Simulation summary

With Boltzmann equation in PET-MAD, on a structure that the potential relaxed and DFT didn't, with Cu's mass set to 16, we obtain for rhombohedral CuAlO2 in R-3m (temperature: 300, mass of: Cu, mass: 16.0) an average lattice thermal conductivity at 300 K from the Boltzmann transport equation (machine-learned potential, mass of one element changed) of 61.55 W m-1 K-1, a maximum directional κ_lat at T = 300 K from the phonon BTE with an ML potential and an artificial mass for one element of 75.61 W m-1 K-1, a smallest eigenvalue of κ_lat (MLIP, phonon BTE, T = 300 K, one element's mass altered) of 54.52 W m-1 K-1, a ratio of maximum to minimum directional lattice thermal conductivity at 300 K from the Boltzmann transport equation with a machine learning potential and a modified atomic mass for one element of 1.39, an isotopically pure κ_lat at 300 K (orientational average, phonon BTE, machine-learned force field, mass substitution on one element) of 62.20 W m-1 K-1 and a phonon ⟨Γ/ω⟩ at 300 K (MLIP, BTE, modified mass for one element) of 0.77 %.